1. YAg6Zn6 in Immm: DFT-r2SCAN net magnetization 0.0 μ_B/atom
2. Lu8Y7MoO18(O2)7 in Cm: DFT-r2SCAN (remark: the magnetic order is undecided) net magnetization 0.0 μ_B/atom
3. La16Al13 in P-62m: DFT-r2SCAN (remark: the magnetic order is undecided) net magnetization 0.0 μ_B/atom
4. CaAl2Si2-type As$_2$BaMg$_2$ in P$\bar{3}$m1: r2SCAN+rVV10 net magnetization 0.0 μ_B/atom
5. tetragonal BrLaO in P4/nmm: DFT-HSE06 net magnetization 0.0 μ_B/atom
6. orthorhombic BiZr in Cmcm: DFT (LDA) net magnetization 0.0 μ_B/atom
7. rhombohedral BZr$_{18}$ in R$\bar{3}$m: DFT-r2SCAN net magnetization 0.0 μ_B/atom
8. triclinic Ba$_{15}$O$_{40}$SnTe$_8$ in P1: r2SCANh net magnetization 0.0 μ_B/atom
9. Zr5Sb3O in P63/mcm: DFT-r2SCAN net magnetization 0.0 μ_B/atom
10. orthorhombic CTaV$_3$ in Pnma: DFT-r2SCAN net magnetization 0.0 μ_B/atom
11. orthorhombic BOsTa in Pmma: r2SCAN+rVV10 net magnetization 0.0 μ_B/atom
12. orthorhombic CaTi$_{63}$ in Fmm2: DFT-PBEsol net magnetization 0.0 μ_B/atom
13. CdAsP in Pna21: HSE06+D3 net magnetization 0.0 μ_B/atom
14. Hf6In2N in Fm-3m: DFT-r2SCAN net magnetization 0.0 μ_B/atom
15. tetragonal Ba$_3$In$_2$O$_6$ in I4/mmm: DFT-HSE06 net magnetization 0.0 μ_B/atom
16. MgZr3N in Pm-3m: revTPSS net magnetization 0.0 μ_B/atom
17. Co7Al3 in C2/m: DFT-r2SCAN net magnetization 1.1 μ_B/atom
18. triclinic Mg$_2$Y$_{13}$ in P$\bar{1}$: DFT-r2SCAN net magnetization 0.0 μ_B/atom
19. NiZr(BO3)2 in R-3: r2SCAN+U net magnetization 0.0 μ_B/atom
20. tetragonal Ga$_2$MgTe$_4$ in I$\bar{4}$: DFT-r2SCAN net magnetization 0.0 μ_B/atom
21. monoclinic CsSbSe$_2$ in P2$_1$/c: DFT-r2SCAN net magnetization 0.0 μ_B/atom
22. tetragonal F$_7$K$_3$Zn$_2$ in I4/mmm: DFT-HSE06 net magnetization 0.0 μ_B/atom
23. monoclinic N$_6$Zn in C2: DFT-r2SCAN net magnetization 0.0 μ_B/atom
24. CdAu2GeTe2Se2 in C2: r2SCAN+rVV10 net magnetization 0.0 μ_B/atom